DFT results

PBEsol gives tetragonal GaNi₆Mn [P4/mmm] a near-Fermi-level density of states (DOS, window half-width ≈ 0.4 eV) of 1.056 states/eV per atom, a DOS spin polarization near EF of 3.65 % and a highest spin magnetic moment among all atomic sites of 3.007 μB.

vdW-DF3-opt1 gives β-molybdenum digermanide [I4/mmm] a near-Fermi-level density of states (DOS, window half-width ≈ 0.4 eV) of 0.265 states/eV per atom.

r2SCAN+rVV10 gives Hg substituting for Zn in Mg2LaZn3 [P6/mmm] (1 in 18) a near-Fermi-level density of states (DOS, window half-width ≈ 0.4 eV) of 0.404 states/eV per atom.

r2SCAN predicts that a neutral tantalum antisite on the silicon site in tetragonal CoTa₄Si [I422] (24-atom cell) has a near-Fermi-level density of states (DOS, window half-width ≈ 0.4 eV) of 0.784 states/eV per atom.

r2SCAN predicts that a silver-for-platinum substitution (next to 6 Te) in monoclinic Pt₂Te₃ [C2/m] (1 in 12) has a near-Fermi-level density of states (DOS, window half-width ≈ 0.4 eV) of 0.387 states/eV per atom.

LDA gives rhombohedral MoLa₂MgO₆ [R3̄] a near-Fermi-level density of states (DOS, window half-width ≈ 0.4 eV) of 0.348 states/eV per atom, a DOS spin polarization near EF of 89.72 % and a highest spin magnetic moment among all atomic sites of 1.686 μB.

rVV10 predicts that a neutral fluorine-site vacancy (next to 1 In) in monoclinic NiInAg₂F₈ [P2/m] (24-atom cell) has a near-Fermi-level density of states (DOS, window half-width ≈ 0.4 eV) of 0.394 states/eV per atom, a DOS spin polarization near EF of 1.69 %, a total magnetic moment per cell of 3.014 μB and a highest spin magnetic moment among all atomic sites of 1.453 μB.

HISS predicts that a silicon-for-niobium substitution in trigonal NbB₂ (niobium diboride) [P3̄m1] (1 in 18) has a near-Fermi-level density of states (DOS, window half-width ≈ 0.4 eV) of 0.264 states/eV per atom.

r2SCAN+rVV10 gives orthorhombic PdTiHf [Pnma] a near-Fermi-level density of states (DOS, window half-width ≈ 0.4 eV) of 1.042 states/eV per atom.

BEEF-vdW gives orthorhombic Sc₁₇HfGe₆N₆ [Amm2] a near-Fermi-level density of states (DOS, window half-width ≈ 0.4 eV) of 0.674 states/eV per atom.

vdW-DF3-opt1 predicts that orthorhombic ruthenium diboride has a near-Fermi-level density of states (DOS, window half-width ≈ 0.4 eV) of 0.258 states/eV per atom.

PBEsol predicts that a molybdenum-for-indium substitution in phi-In₂Ag [I4/mcm] (1 in 16) has a near-Fermi-level density of states (DOS, window half-width ≈ 0.4 eV) of 0.479 states/eV per atom, a DOS spin polarization near EF of -0.99 %, a total magnetic moment per cell of 0.829 μB and a highest spin magnetic moment among all atomic sites of 0.686 μB.

LAK gives tetragonal PdRh₆Ru [P4/mmm] a near-Fermi-level density of states (DOS, window half-width ≈ 0.4 eV) of 1.202 states/eV per atom.

r2SCAN predicts that tetragonal AuMnY₂C [P4/mmm] has a near-Fermi-level density of states (DOS, window half-width ≈ 0.4 eV) of 0.457 states/eV per atom and a highest spin magnetic moment among all atomic sites of 3.156 μB.

LDA predicts that a neutral vanadium antisite on the iridium site in tetragonal IrV₂Ti [P4₂/mmc] (32-atom cell) has a near-Fermi-level density of states (DOS, window half-width ≈ 0.4 eV) of 0.933 states/eV per atom.

r2SCAN+SOC gives a gallium-for-aluminum substitution (next to 6 Ag, 7 Al and 1 Y) in monoclinic Al₇Ag₅Y [C2] (1 in 14) a near-Fermi-level density of states (DOS, window half-width ≈ 0.4 eV) of 0.241 states/eV per atom.